First-principles data

crystal	symmetry	functional	calculated energy band gap [eV]
Ti2WP2	P4/mbm	HSE06	0.00